First-principles data

a-In–Ga–Zn–O with cation ratio In:Ga:Zn = 2:1:3, O atom (bonded to 1 Ga and 3 Zn; 3.02 Å from the defect) at an O vacancy holding two H (charge +2; as one H on metal and a hydroxyl; the missing O was bonded to 1 In and 2 Zn; nearest metals Zn at 1.9 Å, In at 2.2 Å, Zn at 2.4 Å, In at 3.1 Å and Zn at 3.6 Å) by LAK on r²SCAN geometries (remark: such values missed their lab check; a learned potential made the glass) -> nuclear quadrupole coupling constant C_Q of ¹⁷O 3.08 MHz
slab model of the monoclinic Hf₀.₅Zr₀.₅O₂ (110) surface (P21/c, free-standing, 8 cation layers), 1 H₂O adsorbed on each side of the slab per 38 Å² cell, alternating Hf and Zr cation planes by LDA on r²SCAN+rVV10 geometries (remark: not checked against measurements) -> relative energy (references: bulk monoclinic P21/c and free H₂O, 0 K) 216.0 meV per cation, relative energy of the parent bulk polymorph, referenced to bulk monoclinic P21/c 0.3 meV per cation
reaction Al(N(CH3)2)(iPr-amd)* → Al(iPr-amd)* + N(CH3)2* on Al-terminated θ-CuAl2(001), iPr-amd: N,N'-diisopropylacetamidinate by r²SCAN+rVV10//rev-vdW-DF2 (remark: the same calculation in rev-vdW-DF2 missed its lab check) -> intrinsic activation energy of the surface step, from the adsorbed reactant 1.26 eV
gas-phase reaction SiMe2Cl2 + NH3 → SiMe2Cl(NH2) + HCl by PBE0-D3(BJ) -> enthalpy change of the reaction at 298 K 39.2 kJ/mol, reaction entropy at 298 K and 1 bar 2 J/(mol K)
single In atom on Te-deficient freestanding monolayer 1H-MoTe₂, one Te atom removed from the top surface, at its adsorption site for approach from above by r²SCAN+rVV10 -> net Bader charge of In 0.29 e, Hirshfeld magnetic moment of In 0.71 μ_B, net spin moment 3 μ_B, nearest-neighbour In–Mo distance 2.94 Å
CH₂CO(ads) → CH₂(ads) + CO(ads) on CoSi₂(111) with Si termination by harmonic transition-state theory on RPBE//rev-vdW-DF2 -> log10(k1/s⁻¹), forward step, T = 200 °C 3.2, log10(k1/s⁻¹), forward step, T = 300 °C 5.1, log10(k1/s⁻¹), forward step, T = 400 °C 6.4, log10 of the reverse reaction rate per site in s⁻¹ at unit coverages and 300 °C 0.9, log10 of the reactive uptake coefficient per gas-surface collision at T = 300 °C -5.8
hexagonal NbN (space group P6̄m2), Ru diffusion via vacancies, substituting for Nb, as a complex with a vacant Nb site by RPBE on r²SCAN geometries (remark: not checked against measurements; activation energies built on it missed their lab check) -> barrier to migration parallel to the (001) plane 3.03 eV, upper limit on the migration energy for diffusion in all three dimensions 3.88 eV, highest saddle-point energy for solute jumps, relative to the most stable solute–vacancy pair 2.93 eV
aqueous reaction Si(NH₂)₂NH(SiH₂NH) (ring cluster model of silicon nitride) + HF with Si–N cleavage at Si(NH₂)₂-NH, 3 additional explicit H₂O, etchant at 1 mol L⁻¹, associative reaction path by ωB97M-V/SMD//B3LYP-D4 (remark: this method missed its lab check; the change with temperature is unreliable; probably overstates the barrier, as another protonated group would leave first; ωB97M-V's Si-N barriers are far below those from measured etch rates) -> ΔG‡ at 80 °C (maximum rise in G from the reactants or any prior minimum) 21.4 kJ/mol, decadic logarithm of the Eyring–Polanyi rate per bond in s⁻¹ at 80 °C with etchant at 1 mol dm⁻³ 9.7
gas-phase reaction TiCp2(OEt)2 → TiCp2(OEt) + OEt by PBE0-D3(BJ) (remark: not checked against measurements) -> BDE at 298 K 258.7 kJ/mol, reaction entropy at 298 K and 1 bar 216 J/(mol K)
low-density amorphous InGaZnO₄ (5.24 g/cm³), O atom (bonded to 1 In and 2 Ga; 3.30 Å from the defect) at an O vacancy holding one H (charge -1; as H on metal; the missing O was bonded to 1 Ga and 2 Zn; nearest metals Zn at 1.3 Å, Zn at 1.6 Å, Ga at 1.7 Å, In at 3.1 Å and Zn at 3.5 Å) by LAK on r²SCAN geometries (remark: such values missed their lab check; a learned potential made the glass; metals trap two of the electrons, and in HSE06 such forms are almost never as stable as charge +1) -> nuclear quadrupole coupling constant C_Q of ¹⁷O 4.12 MHz
HfO₂ + 6.25 at.% Sc + 6.25 at.% Ta (cation basis), orthorhombic Pbca, antipolar, zero stress, one Hf₂₈Sc₂Ta₂O₆₄ special quasirandom structure (SQS) by r²SCAN+rVV10 -> unit-cell volume per cation site 32.67 Å3
CO adsorbate on hexagonal La₂O₃(0001) bearing 10.0 OH per nm² from hydroxylation, 0.83 intact molecules per nm² by HSE06-D3//r²SCAN+rVV10 (remark: not checked against measurements; one of several forms of this termination; the surface is metastable, as it has a lower form) -> ΔE_ads (negative means binding) -0.30 eV
elementary step SiCl₂* + * → SiCl* + Cl* on tetragonal WSi₂(112) with Si termination by rev-vdW-DF2 -> Cl–Si distance in the transition state, breaking bond 2.30 Å, abs(ν_imag) at the TS, rigid slab 65 1/cm, net Bader charge of the adsorbate at the transition state -0.38 e, zero-point energy correction to the forward activation energy -0.02 eV
Al_Ti in a stack of (001)-oriented m-HfO₂ between (111)-oriented TiN electrodes, electrode surface layer at interface 1, site coordination 1 Hf + 3 N + 1 O, 6.3×10¹³/cm² by HSE06 (remark: one site in one model; only its sign was checked against measurements) -> change in the barrier to electrons at the gate electrode (positive when the effective work function goes up) -0.01 eV
corundum-type Ga₂O₃, La_Ga by r²SCAN with HSE06 band edges (remark: a further charge may be stable) -> highest stable charge state 1 e, lowest value of q among the stable charge states 0.00 e
the reactant complex of the gas-phase reaction Si(CH3)3(NHSi(CH3)3) + Si(NH2)4 → Si(CH3)3(NHSi(NH2)3) + Si(CH3)3(NH2), singlet; second reactant: a molecular model of an amino group; surface modeled: silicon nitride by ωB97M-V//ωB97X-D3(BJ) (remark: not checked against measurements) -> 298 K enthalpy referenced to the isolated reactants -26.9 kJ/mol
isolated Zr⁰–Ta⁰ atom pair, lowest-energy state found, classical scattering from the repulsive branch, as a function of c.m. collision energy by scalar-relativistic CCSD(T) (remark: not checked against measurements) -> momentum-transfer cross section at 100 eV 4.82 Å², momentum-transfer cross section at 300 eV 3.20 Å², momentum-transfer cross section at 1000 eV 1.86 Å², momentum-transfer cross section at 3000 eV 1.04 Å²
dissociative ionization of gas-phase SnOF₂ by electron impact to give SnF₂⁺ + O + 2e⁻ by r²SCAN-D4//ωB97X-D3(BJ) (remark: not checked against measurements) -> 0 K thermochemical threshold energy 12.97 eV
β-Si₃N₄ (space group P6₃/m), V_N–Si_N, on N bonded to 3 Si at 1.73 Å on average and N bonded to 3 Si at 1.74 Å on average, magnetization 1 μB per cell at charge +1 and 0 μB per cell at charge 0, not the lowest-energy form at charge 0 by DD-r²SCAN (remark: such values missed their lab check) -> 0 K emission peak width (FWHM) for capture of a CBM electron by the +1 charge state 0.61 eV, free-to-bound emission linewidth at 0 K (hole capture in charge state 0) 0.60 eV
*AlBr₂ → *AlBr + *Br on Al₃Ta(110) (Al-terminated) by harmonic transition-state theory on optB88-vdW//rev-vdW-DF2 (remark: the same calculation in rev-vdW-DF2 missed its lab check on barriers; the surface itself rearranges) -> log10 of the reverse reaction rate per site in s⁻¹ at unit coverages and 300 °C 11.0
perovskite compound CaHfO₃, (001) layer biaxially strained by -3%, P21/m space group by r²SCAN+rVV10 (remark: not checked against measurements) -> VBM O fraction 0.94, VBM Hf fraction 0.05, fraction of Hf character at the bottom of the conduction band 0.83, fraction of Ca character at the bottom of the conduction band 0.09, fraction of O character at the bottom of the conduction band 0.08
aqueous conversion of [Zn(C2H3O2)(H2O)5]⁺ (octahedral, singlet, ligand bound by 1 carboxyl O) to [Zn(C2H3O2)(H2O)3]⁺ (trigonal bipyramidal, singlet, ligand bound by 2 carboxyl O), balanced by liquid water; ligand, in any protonation state: acetate by ωB97M-V/SMD//B3LYP-D4 with no outer waters (remark: not checked against measurements) -> standard Gibbs energy difference (products − reactants) at 25 °C 7.1 kJ/mol
gaseous OsMe2⁺, cation of: dimethylosmium by ωB97M-V//ωB97X-D3(BJ) -> ground-state multiplicity 4
α-cristobalite SiO₂(101) surface with 4.9 single silanol groups per nm², O atom (bonded to C and Al; accepting an H bond from O; one of 2 alike) of intact adsorbed Al(OiPr)3, surface coverage 0.61 nm⁻² by HSE06 ΔSCF on r²SCAN+rVV10 geometries (remark: not checked against measurements) -> core-level O 1s binding-energy shift (relative to O bonded to C and Al in gaseous Al(OiPr)3) -0.42 eV
single molybdenum atom substituted into the rhodium lattice 1.2 Å beneath the (110) face by BEEF-vdW on rescaled rev-vdW-DF2 geometries (remark: the same calculation in rev-vdW-DF2 missed its lab check on pure metals) -> substitution energy of Mo for Rh relative to bulk Mo and bulk Rh -1.08 eV, seg. energy (ref. like site at depth 5.2 Å, negative favors this site) -0.11 eV
amorphous In-Zn mixed oxide with a molar In-to-Zn ratio of 1:2, In atom (bonded to 6 O; 2.25 Å from the defect) at an O vacancy holding two H (charge 0; as two H on metals; the missing O was bonded to 4 In; nearest metals In at 2.3 Å, In at 2.6 Å, In at 2.6 Å, In at 2.8 Å and Zn at 3.0 Å) by LAK on r²SCAN geometries (remark: such values missed their lab check, which had only other elements; a learned potential made the glass) -> ¹¹⁵In C_Q -130 MHz
4H-SiC, O_C, C k-site, spin moment 1 μB at q = +1, 0 μB at q = 0, not the ground-state structure at q = +1 but a metastable one by HSE06 (remark: such values missed their lab check) -> relaxation energy in charge state +1, from the equilibrium geometry of charge state 0 1.48 eV, mean number of phonons emitted (Huang–Rhys factor) on relaxing in charge state +1 from the charge 0 geometry 39, energy of the effective phonon mode at charge +1, 1D configuration coordinate for the +1/0 transition 36 meV, relaxation energy in charge state 0, from the equilibrium geometry of charge state +1 0.45 eV, mean number of phonons emitted (Huang–Rhys factor) on relaxing in charge state 0 from the charge +1 geometry 11, energy of the effective phonon mode at charge 0, 1D configuration coordinate for the +1/0 transition 34 meV
polar orthorhombic (Pca21) ZrO2 with Zn on 3.12% of the cation sites and compensating vacancies on 1.56% of the O sites, (001) film at 0% biaxial strain, one quasi-random Zr31ZnO63 cell by r2SCAN (remark: not checked against measurements) -> theoretical VBM–CBM gap (counting any defect levels) 3.93 eV
amorphous Al2O3 with 7.2 OH per nm², MoO2Cl2 adsorbed on a full inhibitor layer of bis(dimethylamino)dimethylsilane (bound by SiMe2(NMe2)2 + H* → SiC4H12N* + C2H7N; 1.8 per nm²), less one molecule per cell,, 1.11 nm² cell by transition-state theory on optB88-vdW//r²SCAN+rVV10 (remark: not checked against measurements; one patch of a glass that a learned potential made; the slab has a lower form; with estimated vibrations) -> activation energy for molecular desorption from the Arrhenius equation at 400 °C 1.36 eV, common logarithm of k_des in s⁻¹ for the molecularly adsorbed species leaving intact at 250 °C 4.6, common logarithm of k_des in s⁻¹ for the molecularly adsorbed species leaving intact at 400 °C 7.6, common logarithm of k_des in s⁻¹ for the molecularly adsorbed species leaving intact at 550 °C 9.4
bond scission of adsorbed CH₂OH that gives HCHO* and H* on tungsten (110) by harmonic transition-state theory on optB88-vdW//rev-vdW-DF2 (remark: the same calculation in rev-vdW-DF2 missed its lab check on barriers) -> log10(k1/s⁻¹), forward step, T = 200 °C 8.8, log10(k1/s⁻¹), forward step, T = 300 °C 9.6, log10(k1/s⁻¹), forward step, T = 400 °C 10.1, log10 of the reverse reaction rate per site in s⁻¹ at unit coverages and 300 °C -2.0
an O vacancy near the interface of HfO2/SiO2 on Si(001), 2.6 Å into the amorphous SiO2 from interface 1, the upper (001) face of Si against SiO2, total charge 0, reaction: among the atoms of Si-Si + HF, a step that breaks F-H and forms Hf-O, O-Hf, Si-H and Si-F by HISS (remark: one path at one site in one model; the reactants have a lower arrangement; not checked against measurements) -> energy of the final state relative to the initial state -4.04 eV
Si(110) surface with each topmost Si atom bonded to one H atom, etch step (*Si)(*SiH)2SiCl + HCl(g) → (*Si)(*SiH)SiCl2 + *SiH2 (HCl breaking the Si-Si chain bond), simulation box with 1.25 nm² in-plane area by transition-state theory on HSE06-D3(BJ)//r²SCAN+rVV10 with a ωB97M-V cluster correction (remark: r2SCAN+rVV10 missed its lab check on barriers) -> log₁₀ of the barrier-crossing rate (s⁻¹ per free site) from the gas phase at 25 °C and 1 Torr -30.8, log₁₀ of the barrier-crossing rate (s⁻¹ per free site) from the gas phase at 250 °C and 1 Torr -16.2, log₁₀ of the barrier-crossing rate (s⁻¹ per free site) from the gas phase at 600 °C and 1 Torr -8.4, common logarithm of the rate coefficient in s⁻¹ for crossing the barrier from the adsorbed state at 25 °C -24.4, common logarithm of the rate coefficient in s⁻¹ for crossing the barrier from the adsorbed state at 250 °C -8.8